SiGe (F-43m) with Bi on 3.7% of the Si sites (8.7×10²⁰ cm⁻³), ordered alloy, periodic array of neutral dopants, at the undoped r2SCAN lattice, no spin-orbit coupling by HSE06 on r2SCAN geometries (remark: not checked against measurements) => doped-to-undoped band velocity ratio at the Fermi surface, corrected for supercell band folding 0.98, spectral weight of the unfolded band at the Fermi surface 94 %, fraction of the band's weight on bismuth at the Fermi surface 4.5 %, replaced-atom character of the undoped band at the Fermi surface 1.7 %